Computed values

formula	space group	case	functional	remark	Q (V_Nb mechanism, equilibrium, Nb-rich, from the most stable site) [eV]	N-rich equilibrium activation enthalpy of diffusion via V_Nb, with its most stable site as the zero of energy [eV]
Nb2N (diniobium nitride)	P-31m	dissolved K, chemical potentials bounded by the elemental phases or spontaneous vacancy formation, competing compounds not considered	PBEsol on r²SCAN geometries	the same calculation in r2SCAN missed its lab check	6.18	4.57